DFT results

tetragonal VWO₅ in I4mm, same cell size and shape as SnWO₅ by r2SCAN+rVV10 => net magnetic moment μ 0.14 μB per atom
La2CoP2Se in P-6m2 by DFT (LDA) => net magnetic moment μ 0.50 μB per atom
La2FeAlO6 in P4/mmm, at 6 GPa by TPSS (remark: doubtful) => net magnetic moment μ 0.22 μB per atom
tetragonal Fe₂CoAl in P4/mmm by revPBE => net magnetic moment μ 1.49 μB per atom